Computed values

Formula	Symmetry	System	Functional	Remark	Result
Mo_Ni substitutional defect at the coincidence interface between NiAl(110) and O-terminated SiO₂(0001) (α-quartz)	-	substituting for Ni 1.7 Å from the interface plane, one solute atom per 1.74 nm², matched at 15:8 surface cells, rotated by 30°, SiO2 strained by 2.9% and 0.8%	DFT (r2SCAN)	not checked against measurements; an idealized interface, with no sites tried inside the SiO2; the partner has distorted	segregation energy relative to a substitutional site in bulk NiAl (negative = favorable segregation) -0.45 eV
In-Ga-Zn oxide (amorphous, 1:4:1 metal atomic ratio)	-	O atom (of a hydroxyl; neighbours Ga at 1.94 Å (which has 5 O), Ga at 1.95 Å (5 O); H at 0.969 Å; 0.97 Å from the defect) at interstitial H (charge +1; as a hydroxyl; nearest metals Ga at 2.5 Å, Ga at 2.6 Å, Ga at 2.6 Å, Ga at 3.1 Å and Ga at 3.2 Å), 1 eV broadening, energy scale calibrated to ZnO's measured peak	r²SCAN with a full core hole	such values missed their lab check; a learned potential made the glass	X-ray absorption onset E_onset at the O K edge (0.25 Mb criterion) 533.69 eV; O K-edge XAS centroid (528–548 eV) 540.03 eV; O K-edge XANES peak energy (peak 1 of 3) 536.2 eV; position of the 2nd of 3 oxygen K-edge absorption peaks 540.9 eV; photon energy at the 3rd of 3 O K-edge absorption maxima 544.1 eV
wurtzite aluminium nitride	P6₃mc	pair made of Mg replacing Al and Y replacing Al (Mg_Al–Y_Al), charge +1, spin 1, about C1 symmetry, nucleus: Al with 4 N at 1.86 to 1.94 Å, 4.69 Å from the atom with the most spin	hybrid DFT (HSE06)	-	aluminum-27 nuclear quadrupole coupling eQV_zz/h 9.37 MHz; quadrupolar asymmetry parameter η_Q 0.11; ∫(ρ↑ − ρ↓) dV over the atom's Voronoi cell -0.001 electrons; net s-electron spin within the atom's projector augmented-wave sphere -0.003 electrons; p-orbital spin population in the atom's PAW sphere -0.003 electrons; d-projected spin magnetization within the atom's PAW sphere 0.005 electrons
dried amorphous SiO₂ substrate with exposed, strained silicon sites and 1.4 × 10¹⁴ free OH groups per cm²	-	Sn atom (bonded to 4 N, and to O of the surface) of intact adsorbed Sn(NMe2)4, coverage 0.69 per nm²	PBEsol ΔSCF on r²SCAN+rVV10 geometries	not checked against measurements; one small patch, and a learned potential made the glass; the surface is metastable, as it has a lower form	Sn 3d5/2 binding-energy shift from the gas-phase Sn(NMe2)4 reference (Sn bonded to 4 N) 1.27 eV